Computed values

At the r2SCAN with the gap of HSE06, with independent particles level, Ga3In3TeSe5Cl6 (space group P-1, no. 2) shows a thin-film extinction coefficient (k) at λ = 193 nm of 1.09 and a n (film, λ = 193 nm) of 2.18.